First-principles data

[rev-vdW-DF2] surface reaction Rh(CH2CHCH2)(CO)2(ads) + O(ads) → Rh(CO)2(ads) + CH2CHCH2O(ads) on Rh(111) (remark: this method puts whole depositions too far uphill): reaction energy with each species adsorbed separately = 0.55 eV
[optB88-vdW//r2SCAN+rVV10] amorphous SiO2 with 4.1 OH per nm², reaction [C4H9O3P]H* + Hf(OtBu)4 → [C4H9O3P]Hf(OtBu)3* + tBuOH (Hf(OtBu)4 = tetrakis(tert-butoxo)hafnium) at a full inhibitor layer of butylphosphonic acid (bound by BuPO3H2 + OH* → PC4H10O3* + H2O; 3.4 per nm²), 1.45 nm² cell (remark: not checked against measurements; a chelated product may be lower; one patch of a glass that a learned potential made; the slab has a lower form): E(adsorbed products) − E(separated reactants) = -1.10 eV, energy of the separated products relative to the separated reactants = -1.32 eV
[rev-vdW-DF2] surface reaction CH3CH(CH)NC(CH3)NCH(CH2)CH3(ads) + O(ads) → CH3CH(CH)NC(CH3)NCH(CH)CH3(ads) + OH(ads) on Co(0001) (remark: not checked against measurements): reaction energy with each species adsorbed separately = 0.11 eV
[RPBE//rev-vdW-DF2] CH3NHCH* dissociation to CH3NHC* + H* on Ni-terminated δ-Ni2Si(100) (cell axes ordered b < a < c) (remark: not checked against measurements): reaction energy with each species adsorbed separately = 0.50 eV
[r2SCAN+rVV10//rev-vdW-DF2] surface reaction PF3_ads → PF2_ads + F_ads on CoSi(100), Co/Si termination (remark: not checked against measurements; the slab's lower magnetic state isn't used): reaction energy with each species adsorbed separately = 0.30 eV
[optB88-vdW//r2SCAN+rVV10] bare W(110), reaction MoCl5 → MoCl4* + Cl* at a full inhibitor layer of trimethylamine (bound by NMe3 → C3H8N* + ½ H2; 3.4 per nm²), less one molecule per cell,, 1.48 nm² cell (remark: not checked against measurements; other bonds change too): E(adsorbed products) − E(separated reactants) = -5.36 eV
[r2SCAN+rVV10] bare Ru(0001), reaction [S]* + HfCl4 → Cl* + [S]HfCl3* at a full inhibitor layer of benzenethiol (bound by PhSH → C6H5* + S* + ½ H2; 1.9 per nm²), 1.57 nm² cell (remark: not checked against measurements): E(adsorbed products) − E(separated reactants) = -0.24 eV
[optB88-vdW//rev-vdW-DF2] cleavage of SiH3SiH2* into SiH3* and SiH2* on IrSi(011) terminated by Si (axis convention b < a < c) (remark: not checked against measurements; an adsorbate has partly split): reaction energy with each species adsorbed separately = -0.67 eV
[rev-vdW-DF2] the reaction MoH* + H* → Mo* + H2* on Mo(321) (remark: this method puts whole depositions too far uphill): reaction energy with each species adsorbed separately = 1.01 eV
[optB88-vdW//rev-vdW-DF2] cleavage of hydrogen from surface-bound CH3NHCH, with CH3NHC and H both staying adsorbed, on CoSi2(111) terminated by silicon (remark: not checked against measurements): reaction energy with each species adsorbed separately = 0.10 eV
[rev-vdW-DF2] the reaction MoCp2* → Mo(Cp)* + (Cp)* on Si-terminated Mo3Si(110) (remark: this method puts whole depositions too far uphill): reaction energy with each species adsorbed separately = -1.08 eV
[RPBE//rev-vdW-DF2] the reaction Ir(CH2CHCH2)(CO)3* + O* → Ir(CH2CHCH)(CO)3* + OH* on Ir(211) (remark: this method puts whole depositions too far uphill): reaction energy with each species adsorbed separately = -0.79 eV
[rev-vdW-DF2] surface reaction Ti(NH)I_ads → TiNI_ads + H_ads on TiN(100), N/Ti termination (remark: this method puts whole depositions too far uphill): reaction energy with each species adsorbed separately = 0.94 eV
[rev-vdW-DF2//r2SCAN+rVV10] 4H-SiC(0001), otherwise H-terminated, reaction NH2* → NH* + H* (decomposition of an adsorbed fragment; the group's H moves to a surface Si atom that is two bonds from its site) at two neighbouring top atoms (Si-NH2 and bare Si), A = 0.98 nm² per surface cell (remark: not checked against measurements): reaction energy ΔE = 1.10 eV
[optB88-vdW//rev-vdW-DF2] reaction cyclo[C(CH2CH3)(Si)CHCHCHCH]* → (EtCp)* + Si* on Ni/Si-terminated NiSi(010) (axes b < a < c) (remark: not checked against measurements): reaction energy with each species adsorbed separately = -0.44 eV
[optB88-vdW//rev-vdW-DF2] reaction Ti(C6H6)* → Ti(cyclo[CCHCHCHCHCH])* + H* on Si-terminated C54-TiSi2(111) (remark: this method puts whole depositions too far uphill): reaction energy with each species adsorbed separately = 0.52 eV
[rev-vdW-DF2] ligand detachment step Al(CH3CH(CH2)CH3)2Cl(ad) → Al(CH3CH(CH2)CH3)Cl(ad) + CH3CH(CH2)CH3(ad) on the Al-terminated gamma-TiAl(110) slab (remark: this method puts whole depositions too far uphill): reaction energy with each species adsorbed separately = -0.09 eV
[r2SCAN+rVV10//rev-vdW-DF2] dissociation of adsorbed MoOCl3 into adsorbed MoCl3 and O on Mo/N-terminated β-Mo2N(001) (remark: this method puts whole depositions too far uphill): reaction energy with each species adsorbed separately = 1.00 eV
[rev-vdW-DF2] decomposition of adsorbed Al(C2H5)2Cl to adsorbed Al(C2H5)Cl and adsorbed C2H5 on Al/Co-terminated CoAl(110) (remark: this method puts whole depositions too far uphill): reaction energy with each species adsorbed separately = -0.52 eV
[optB88-vdW//r2SCAN+rVV10] noncrystalline TiO2 having OH at an areal density of 4.1 per nm², plus the surface species produced by Ru(dmbd)(CO)3 → Ru(dmbd)(CO)2* + CO, reaction Ru(dmbd)(CO)2* + H2 → Ru(dmbd)(CO)(H2)* + CO, A = 1.46 nm² per cell (remark: not checked against measurements; one patch of a glass that a learned potential made): E(adsorbed products) − E(separated reactants) = 1.27 eV, energy of the separated products relative to the separated reactants = 1.46 eV, product desorption energy = 0.19 eV
[r2SCAN+rVV10//rev-vdW-DF2] the reaction SiHCl* → SiCl* + H* on Si-terminated TaSi2(10-12) (remark: not checked against measurements): reaction energy with each species adsorbed separately = -0.35 eV
[RPBE//rev-vdW-DF2] the reaction O2* → 2 O* on Ru/Si-terminated CsCl-type RuSi(110) precovered with 13.4 O per nm², 0.97 nm² cell (remark: not checked against measurements; the surface itself rearranges; the layer rearranges into a higher form than its reference, and a lower one may exist; an adsorbed state may be short-lived; it may split as it lands; the layer rearranges into a lower form than its reference; the layer has a lower arrangement that the search missed; may include a further rebuilding of the surface): reaction energy with each species adsorbed separately = -2.84 eV
[ωB97M-V//r2SCAN+rVV10] hydroxylated β-Ga2O3(010), with 5.8 terminal OH and 5.8 bridging OH per nm², reaction O-H* + Zr(NMe2)4 → O-Zr(NMe2)3* + HNMe2 (first ligand exchange), 1.37 nm² cell (remark: not checked against measurements): E_rxn at the most stable site found (separated products vs. separated reactants) = -2.63 eV
[rev-vdW-DF2] the reaction CH3CH(CH3)NC* + O* → CH3CH(CH2)NC* + OH* on Ni(111) (remark: not checked against measurements): reaction energy with each species adsorbed separately = 0.60 eV
[r2SCAN+rVV10//rev-vdW-DF2] CH3C(CH2)(CH3)NH2* → CH3C(CH)(CH3)NH2* + H* on Cu(111) (remark: not checked against measurements): reaction energy with each species adsorbed separately = 0.46 eV
[HSE06-D3(BJ)//r2SCAN+rVV10] hydroxylated monoclinic ZrO2(-111), with 4.5 bridging OH per nm², reaction Ru(chd)(CO)3 → Ru(chd)(CO)2* + CO (Ru(chd)(CO)3 = tricarbonyl(1,3-cyclohexadiene)ruthenium), 1.33 nm² cell (remark: not checked against measurements): E(adsorbed products) − E(separated reactants) = -0.19 eV, energy of the separated products relative to the separated reactants = 0.13 eV, product desorption energy = 0.32 eV
[rev-vdW-DF2 on r2SCAN+rVV10 geometries] glassy phosphosilicate network of composition Si32P4O74 with 0.125 P atoms per Si, reaction Si-O + HF → Si-F + H-O of one molecule with one Si-O bond, for one 1.63 Å Si–O bond selected for low product energy, attacked Si coordinated by 4 O, leaving O by 2 Si, Si–O–Si angle 156° (remark: the same calculation in r2SCAN+rVV10 missed its lab check on reaction energies; the glass is a bond-switching model): product-state energy with the free molecule plus empty glass as the zero of energy (negative = more stable) = -0.64 eV
[ωB97M-V//r2SCAN+rVV10] amorphous WO3 with 4.1 OH per nm² (a model of tungsten's native oxide), reaction O-H* + Hf(NO3)4 → O-Hf(NO3)3* + HNO3, 1.46 nm² cell (remark: not checked against measurements; one patch of a glass that a learned potential made; the path is probably at a poor site): E(adsorbed products) − E(separated reactants) = -1.19 eV, energy of the separated products relative to the separated reactants = -0.96 eV, product desorption energy = 0.24 eV
[r2SCAN+rVV10] Si(111) covered by 1 ML H (one per top Si atom), etch step (*Si)SiI3 + I(g) → *Si• + SiI4(g) (I• breaking the last Si-Si back bond), surface area of 1.15 nm² per cell (remark: not checked against measurements; its electronic state is in doubt; without the halogen atom's spin-orbit coupling): ΔE_rxn (separated reactants → adsorbed products, before desorption) = -0.75 eV
[r2SCAN+rVV10//rev-vdW-DF2] decomposition of adsorbed CH3NH2 to adsorbed CH3 and adsorbed NH2 on Al/Sc-terminated Al3Sc(111) (remark: not checked against measurements): reaction energy with each species adsorbed separately = -0.74 eV
[r2SCAN+rVV10//rev-vdW-DF2] surface reaction SiClI3(a) → SiI3(a) + Cl(a) on the Si termination of TiSi(210) (unit cell axes b < c < a) (remark: not checked against measurements; an adsorbate has partly split): reaction energy with each species adsorbed separately = -0.57 eV
[r2SCAN+rVV10] non-crystalline Si3N4 with 4.3 surface NH2 and 4.3 surface NH per square nanometer, reaction NH2* + CF3C2H4SH → C3H4F3S* + NH3, A = 1.16 nm² per cell (remark: not checked against measurements; its edge-sharing tetrahedra may be unusually reactive; one patch of a glass that a learned potential made; the slab has a lower form): E(adsorbed products) − E(separated reactants) = -0.89 eV, energy of the separated products relative to the separated reactants = -0.35 eV, product desorption energy = 0.54 eV